Computed values

formula; symmetry; system; method; remark; result
Nb-V-Mn compound NbVMn2; Fm-3m; -; LDA; -; frequency of the lowest Γ-point optical mode (negative values denote imaginary frequencies) 241.9 cm⁻¹
lithium barium arsenide LiBaAs; P-6m2; -; PET-OMAD-S (machine-learned potential); -; V/N 26.3 A^3/atom
ordered Ba0.5Sr0.5PtNi; Imm2; -; vdW-DF2; -; "density of states within about 0.4 eV of the Fermi energy 0.767 states/eV per atom; excess enthalpy over a mechanical mixture of Imma SrPtNi and Imma BaPtNi 15.51 meV/atom"
Ac4N2O2BrCl; Cm; -; LDA; doubtful: it includes the strain energy of another functional's geometry; heat of formation -2.61 eV per atom
strontium aluminum carbide SrAl2C2; P-3m1; -; r²SCAN+D3(BJ); -; heat of formation -0.27 eV per atom
Zr2CO; R-3m; external pressure of 2 GPa; MS0; -; "density of states within about 0.2 eV of the Fermi energy 0.271 states/eV per atom; mean magnitude of the group velocity on the Fermi surface 6.783 10⁵ m/s"
magnesium cadmium mercury sulfide Mg3CdHg2S6; C2/m; -; HSE06; -; heat of formation -0.87 eV per atom
PdNi4Zn5; P4/mmm; -; MACE-MPA-0 (machine-learned potential); doubtful: it relaxed to a cell whose proportions differ from the given one's by over 8%; V/N 12.6 A^3/atom
ordered Al0.5Ga0.5SbO4; P2; +1% biaxial strain in (001), no Poisson relaxation; r²SCAN; -; "frequency of the lowest Γ-point optical mode (negative values denote imaginary frequencies) 173.7 cm⁻¹; mean electronic dielectric constant ε∞ 4.005; direction-averaged n(0) 2.001"
cadmium magnesium calcium selenide Cd2MgCaSe4; P2/m; -; GGA-PBEsol; doubtful; "mean electronic dielectric constant ε∞ 8.573; direction-averaged n(0) 2.928"
Hf2S; P63/mmc; +2.4% biaxial strain in the (10-10) plane; MACE-MPA-0 (machine-learned potential); -; "energy relative to the unstrained structure 17.66 meV/atom; average in-plane stress (σxx + σyy)/2 (tensile > 0) 5.942 GPa"
white tin (tin); -; ε_[001] = -1%, uniaxial; r²SCAN; -; "density of states within about 0.2 eV of the Fermi energy 0.443 states/eV per atom; mean magnitude of the group velocity on the Fermi surface 13.34 10⁵ m/s; energy relative to the unstrained structure 0.608 meV/atom; tension-positive uniaxial stress -0.673 GPa"
copper silver chloride Cu3AgCl4; I-42m; -; OFR2; -; electron effective mass 0.21 mₑ
HgAl4As4S; R3m; -; GGA-PBEsol; -; directional harmonic mean hole mass ⟨1/mh*⟩⁻¹ 0.222 mₑ
YCuZn; Cmcm; on the lattice of YPdZn; r²SCAN+SOC; -; density of states within about 0.2 eV of the Fermi energy 0.609 states/eV per atom
potassium indium iodide KIn4I5; I4/m; -; GGA-PBEsol; -; heat of formation -0.76 eV per atom